Calculated properties

When a (11-20)-oriented surface of Cd4Se5Zn [R3m] (4.2 Å slab) is calculated with r2SCAN, the surface energy is 0.30 J/m2.
We ran HISS on the (100) surface of WP2 [Cmc21] (7.9 Å film) (remark: doubtful: it includes the strain energy of another functional's geometry) and found that its surface energy is 2.93 J/m2.
When the (111) surface of Ba2MgH6 [Fm-3m] (18.4 Å film) is calculated with PET-MAD-S 1.6 (machine-learned potential), the surface energy is 0.32 J/m2.
When a (11-20)-oriented surface of AgCu2 [P-3m1] (4.0 Å slab) is calculated with HSE06 (remark: doubtful: it includes the strain energy of another functional's geometry), the surface energy is 1.13 J/m2.
We ran HSE06 on the (100) surface of Bi2CuO4 [I4/mmm] (9.8 Å film) (remark: doubtful: it includes the strain energy of another functional's geometry) and found that its surface energy is 0.60 J/m2.
When the (111) surface of La6NiSn2 [Fm-3m] (11.7 Å film) is calculated with SG4 (remark: doubtful: it includes the strain energy of another functional's geometry), the surface energy is 0.75 J/m2.
When a (100)-oriented surface of nickel(II) selenite [Pnma] (11.7 Å slab) is calculated with PBEsol (remark: not the ground state), the surface energy is 0.56 J/m2.
When a (110)-oriented surface of Al5RhRu4 [P4/m] (9.4 Å slab) is calculated with PBEsol, the surface energy is 2.92 J/m2.
When a (100)-oriented surface of Co3Ti [I4/mmm] (7.1 Å slab) is calculated with MEAM (force field), the surface energy is 2.62 J/m2.
When a (010)-oriented surface of Ag4AuPd [C2/m] (8.1 Å slab) is calculated with LDA (remark: doubtful: it includes the strain energy of another functional's geometry), the surface energy is 1.55 J/m2.
When the (001) surface of Sc6Ag5Sn [Immm] (7.2 Å film) is calculated with HSE06 (remark: doubtful: it includes the strain energy of another functional's geometry), the surface energy is 1.29 J/m2.
When a (110)-oriented surface of InZnZr2 [P4/mmm] (8.6 Å slab) is calculated with r2SCAN, the surface energy is 1.46 J/m2.
When a (100)-oriented surface of Ag2SrTe2 [I4/mmm] (4.2 Å slab) is calculated with PET-OMAD-S (machine-learned potential), the surface energy is 0.41 J/m2.
When a (110)-oriented surface of Mg4Sr [I4/m] (10.2 Å slab) is calculated with vdW-DF-cx (remark: doubtful: it includes the strain energy of another functional's geometry), the surface energy is 0.84 J/m2.
When a (100)-oriented surface of InPt4 [I4/m] (9.4 Å slab) is calculated with HISS (remark: doubtful: it includes the strain energy of another functional's geometry), the surface energy is 1.75 J/m2.
When the (10-10) surface of Ti3Co2Cu3 [P-62m] (11.2 Å film) is calculated with SevenNet-l3i5 (machine-learned potential), the surface energy is 2.31 J/m2.